{"compound": "β-GaN", "method": "DFT-r2SCAN", "unit-cell parameter a [Å]": 4.498, "expt.": "a = 4.51 Å (cubic)"}
{"compound": "KSi2P3", "space_group": "No. 15", "method": "DFT-r2SCAN", "unit-cell parameter a [Å]": 10.170, "lattice constant b [Å]": 10.169, "cell parameter along the c axis [Å]": 21.150, "angle β between lattice vectors a and c [°]": 96.91}